Compound, System, Method, Remark, Nearest-neighbor distance from the molecule's Si to surface O [Å], Nearest-neighbor distance from the molecule's Cl to surface H [Å], Maximum fractional increase in the molecule's Si-Cl bond length upon adsorption [%], net QTAIM (Bader) charge of the adsorbed species [e]
amorphous Al2O3 with 7.2 OH/nm², "SiHCl3 adsorbed, 1.11 nm² periodic slab model", r2SCAN+rVV10, includes a surface proton's move; one patch of a glass that a learned potential made; the slab has a lower form, 1.85, 2.17, 12, 0.01